Calculated properties

Crystal  Functional  Remark  Minimum thermal conductivity κ$_{min}$ at 300 K from the Cahill model [W/(m K)]  Cahill minimum lattice thermal conductivity κ$_{min}$ at high temperature [W/(m K)]  v$_{L}$ [km/s]  Shear sound velocity [km/s]
amorphous B42Si30N19O9 at 2.638 g/cm³  r²SCAN+rVV10  a learned potential made the glass  1.6  2.3  9.47  5.48
amorphous Pb19Al15La15Te51 oxide  r²SCAN+rVV10  a learned potential made the glass  0.55  0.57  3.16  1.74
amorphous Ga–As–Te (10 at.% Ga, 16 at.% As and 74 at.% Te)  r²SCAN+rVV10  a learned potential made the glass; its conductivities tend to be high  0.24  0.25  2.25  1.20
amorphous Si64C20H8N8 at 2.433 g/cm³  r²SCAN+rVV10  a learned potential made the glass  1.3  1.7  8.27  4.99
amorphous SnGaZnO$_{x}$ (Sn:Ga:Zn = 67:19:14)  r²SCAN+rVV10  a learned potential made the glass  1.0  1.1  5.36  2.76
amorphous B–C–N (30 at.% B, 56 at.% C and 14 at.% N, ρ = 2.801 g/cm³)  r²SCAN+rVV10  a learned potential made the glass  1.9  4.5  13.6  8.01
amorphous ZnWInO$_{x}$ (Zn:W:In = 74:20:6)  r²SCAN+rVV10  a learned potential made the glass  0.75  0.80  4.01  2.03
amorphous As–Te–Se (14 at.% As, 27 at.% Te and 59 at.% Se)  r²SCAN+rVV10  a learned potential made the glass; its conductivities tend to be high  0.24  0.24  2.08  1.10
amorphous SnGeInO$_{x}$ (Sn:Ge:In = 52:30:18)  r²SCAN+rVV10  a learned potential made the glass  0.96  1.1  5.12  2.68
amorphous In–Ge–Se (9 at.% In, 38 at.% Ge and 53 at.% Se)  r²SCAN+rVV10  a learned potential made the glass; its conductivities tend to be high  0.36  0.37  2.85  1.54
amorphous aluminum silicon zirconium oxide (Si/(Al+Si+Zr) = 0.14, Zr/(Al+Si+Zr) = 0.06)  r²SCAN+rVV10  a learned potential made the glass  1.4  1.8  7.67  4.12
amorphous ZrSiYO$_{x}$ (Zr:Si:Y = 61:29:10)  r²SCAN+rVV10  a learned potential made the glass  1.0  1.2  5.71  3.08
amorphous Zn62Ge30In8 oxide  r²SCAN+rVV10  a learned potential made the glass  0.89  0.99  4.74  2.42
amorphous Ge–Sb–Se–S (22 at.% Ge, 13 at.% Sb, 21 at.% Se and 44 at.% S)  r²SCAN+rVV10  a learned potential made the glass; its conductivities tend to be high  0.30  0.30  2.46  1.37
amorphous As–Te–Se (11 at.% As, 50 at.% Te and 39 at.% Se)  r²SCAN+rVV10  a learned potential made the glass; its conductivities tend to be high  0.24  0.24  2.16  1.15
amorphous TaYTiO$_{x}$ (Ta:Y:Ti = 64:31:5)  r²SCAN+rVV10  a learned potential made the glass  0.79  0.85  4.24  2.26